Calculated properties

We ran r2SCAN+rVV10 on an MFM capacitor at 0 V (ferroelectric: tetragonal P4mm KNbO3 (001), both electrodes: Ir (001)) (17 cation planes thick, ending in NbO2, fcc Ir strained to fit the film, abrupt single-domain model, planes counted from the interface that the polarization points away from) (remark: not checked against measurements) and found that its out-of-plane polar cation–anion displacement δ_z in cation plane 13 is 0.10 Å, its out-of-plane polar cation–anion displacement δ_z in cation plane 14 is 0.05 Å, its out-of-plane polar cation–anion displacement δ_z in cation plane 15 is 0.07 Å, its out-of-plane polar cation–anion displacement δ_z in cation plane 16 is -0.01 Å and its out-of-plane polar cation–anion displacement δ_z in cation plane 17 is 0.12 Å.
When an MFM capacitor at 0 V (ferroelectric: tetragonal P4mm BaTiO3 (001), both electrodes: V (001)) (17 cation planes thick, ending in BaO, bcc V strained to fit the film, abrupt single-domain model, polarity named as it started, planes counted from the interface that the polarization points away from) is calculated with r2SCAN+rVV10 (remark: not checked against measurements; the electrode is strained by up to 5.9%; the film lost most of its polarization as it relaxed), the out-of-plane polar cation–anion displacement δ_z in cation plane 13 is -0.11 Å, the out-of-plane polar cation–anion displacement δ_z in cation plane 14 is -0.17 Å, the out-of-plane polar cation–anion displacement δ_z in cation plane 15 is -0.18 Å, the out-of-plane polar cation–anion displacement δ_z in cation plane 16 is -0.23 Å and the out-of-plane polar cation–anion displacement δ_z in cation plane 17 is -0.52 Å.
When an MFM capacitor at 0 V (ferroelectric: tetragonal P4mm PbTiO3 (001), both electrodes: Pt (001)) (17 cation planes thick, ending in TiO2, fcc Pt strained to fit the film, abrupt single-domain model, with Zr in place of all the outermost cations at its top interface, polarized toward the top interface, planes counted from the interface that the polarization points away from) is calculated with r2SCAN+rVV10 (remark: not checked against measurements), the out-of-plane polar cation–anion displacement δ_z in cation plane 13 is 0.38 Å, the out-of-plane polar cation–anion displacement δ_z in cation plane 14 is 0.55 Å, the out-of-plane polar cation–anion displacement δ_z in cation plane 15 is 0.38 Å, the out-of-plane polar cation–anion displacement δ_z in cation plane 16 is 0.55 Å and the out-of-plane polar cation–anion displacement δ_z in cation plane 17 is 0.69 Å.
When a shorted capacitor of tetragonal (P4mm) BaTiO3 (001) between Rh-ended RhAl(001) electrodes (17 cation planes thick, ending in BaO, CsCl-type RhAl strained to fit the film, abrupt single-domain model, planes counted from the interface that the polarization points away from) is calculated with r2SCAN+rVV10 (remark: not checked against measurements; the electrode is strained by up to 5.7%), the out-of-plane polar cation–anion displacement δ_z in cation plane 13 is 0.13 Å, the out-of-plane polar cation–anion displacement δ_z in cation plane 14 is 0.14 Å, the out-of-plane polar cation–anion displacement δ_z in cation plane 15 is 0.13 Å, the out-of-plane polar cation–anion displacement δ_z in cation plane 16 is 0.14 Å and the out-of-plane polar cation–anion displacement δ_z in cation plane 17 is 0.13 Å.
We ran r2SCAN+rVV10 on a tetragonal PbZr0.5Ti0.5O3(001) film (space group P4mm) between two short-circuited NiO2-terminated LaNiO3(001) electrodes (17 cation planes thick, ending in PbO, ordered alloy, cubic perovskite LaNiO3 strained to fit the film, abrupt single-domain model, planes counted from the interface that the polarization points away from) (remark: not checked against measurements; the electrode is strained by up to 5.1%) and found that its out-of-plane polar cation–anion displacement δ_z in cation plane 13 is 0.41 Å, its out-of-plane polar cation–anion displacement δ_z in cation plane 14 is 0.31 Å, its out-of-plane polar cation–anion displacement δ_z in cation plane 15 is 0.40 Å, its out-of-plane polar cation–anion displacement δ_z in cation plane 16 is 0.32 Å and its out-of-plane polar cation–anion displacement δ_z in cation plane 17 is 0.38 Å.
We ran r2SCAN+rVV10 on a tetragonal BaTiO3(001) film (space group P4mm) between two short-circuited RuO2-terminated SrRuO3(001) electrodes (17 cation planes thick, ending in BaO, cubic perovskite SrRuO3 strained to fit the film, abrupt single-domain model, planes counted from the interface that the polarization points away from) (remark: not checked against measurements) and found that its out-of-plane polar cation–anion displacement δ_z in cation plane 13 is 0.07 Å, its out-of-plane polar cation–anion displacement δ_z in cation plane 14 is 0.08 Å, its out-of-plane polar cation–anion displacement δ_z in cation plane 15 is 0.07 Å, its out-of-plane polar cation–anion displacement δ_z in cation plane 16 is 0.07 Å and its out-of-plane polar cation–anion displacement δ_z in cation plane 17 is 0.10 Å.
When a shorted capacitor of tetragonal (P4mm) PbTiO3 (001) between RuO2-ended SrRuO3(001) electrodes (17 cation planes thick, ending in PbO, cubic perovskite SrRuO3 strained to fit the film, abrupt single-domain model, planes counted from the interface that the polarization points away from) is calculated with r2SCAN+rVV10 (remark: not checked against measurements), the out-of-plane polar cation–anion displacement δ_z in cation plane 13 is 0.32 Å, the out-of-plane polar cation–anion displacement δ_z in cation plane 14 is 0.26 Å, the out-of-plane polar cation–anion displacement δ_z in cation plane 15 is 0.32 Å, the out-of-plane polar cation–anion displacement δ_z in cation plane 16 is 0.25 Å and the out-of-plane polar cation–anion displacement δ_z in cation plane 17 is 0.32 Å.
We ran r2SCAN+rVV10 on an MFM capacitor at 0 V (ferroelectric: tetragonal P4mm PbTiO3 (001), both electrodes: V (001)) (17 cation planes thick, ending in PbO, bcc V strained to fit the film, abrupt single-domain model, planes counted from the interface that the polarization points away from) (remark: not checked against measurements; the electrode is strained by up to 7.9%) and found that its out-of-plane polar cation–anion displacement δ_z in cation plane 13 is 0.50 Å, its out-of-plane polar cation–anion displacement δ_z in cation plane 14 is 0.36 Å, its out-of-plane polar cation–anion displacement δ_z in cation plane 15 is 0.47 Å, its out-of-plane polar cation–anion displacement δ_z in cation plane 16 is 0.41 Å and its out-of-plane polar cation–anion displacement δ_z in cation plane 17 is 0.10 Å.
We ran r2SCAN+rVV10 on a tetragonal BaTiO3(001) film (space group P4mm) between two short-circuited NiO2-terminated LaNiO3(001) electrodes (17 cation planes thick, ending in BaO, cubic perovskite LaNiO3 strained to fit the film, abrupt single-domain model, planes counted from the interface that the polarization points away from) (remark: not checked against measurements) and found that its out-of-plane polar cation–anion displacement δ_z in cation plane 13 is 0.07 Å, its out-of-plane polar cation–anion displacement δ_z in cation plane 14 is 0.09 Å, its out-of-plane polar cation–anion displacement δ_z in cation plane 15 is 0.07 Å, its out-of-plane polar cation–anion displacement δ_z in cation plane 16 is 0.09 Å and its out-of-plane polar cation–anion displacement δ_z in cation plane 17 is 0.10 Å.
When a tetragonal PbZr0.5Ti0.5O3(001) film (space group P4mm) between two short-circuited MoO2-terminated SrMoO3(001) electrodes (17 cation planes thick, ending in PbO, ordered alloy, cubic perovskite SrMoO3 strained to fit the film, abrupt single-domain model, planes counted from the interface that the polarization points away from) is calculated with r2SCAN+rVV10 (remark: not checked against measurements), the out-of-plane polar cation–anion displacement δ_z in cation plane 13 is 0.43 Å, the out-of-plane polar cation–anion displacement δ_z in cation plane 14 is 0.31 Å, the out-of-plane polar cation–anion displacement δ_z in cation plane 15 is 0.39 Å, the out-of-plane polar cation–anion displacement δ_z in cation plane 16 is 0.26 Å and the out-of-plane polar cation–anion displacement δ_z in cation plane 17 is 0.35 Å.